compound	space group	system	functional	result
In2Te	-	(100) slab, ≈9 Å thick, In → Au substitution at the outermost In sites	DFT-PBEsol	avg. NN distance rNN 2.720 Å; out-of-plane distance between the outermost atoms 6.746 Å; distance from a substituted site to the nearest host atom in the film 2.694 Å
Co5Mn	P4/mmm	(110) surface, thickness t = 6.9 Å	hybrid DFT (HSE06)	spin polarisation near the Fermi level -5.62 %; maximum site-projected spin moment 4.173 μB
Zn10STe9	P1	-	r2SCAN+rVV10	calculated width of the largest electronic gap close to EF 1.258 eV; calculated E_LUMO − E_HOMO 1.258 eV
Ca3PtAl3Sn2	P-62m	(10-10) surface, 12.5 Å film	DFT-PBEsol	E_surf 0.94 J/m2
IrYO4	P21/c	(001) surface, thickness t = 3.6 Å	SevenNet-0 (machine-learned potential)	E_surf 0.86 J/m2
MnTlCs2Cl6	Fm-3m	(110) surface, thickness t = 7.5 Å	HSE12s	calculated E_gap 1.50 eV
Ti4Ir7Ge6	Im-3m	neutral Ge-on-Ir antisite (6-fold site), 34-atom cell	AM05	average DOS within approximately ±0.4 eV of the Fermi level 0.796 states/eV per atom
NaYTl2Cl6	R-3	-	HISS	calculated direct band gap 5.743 eV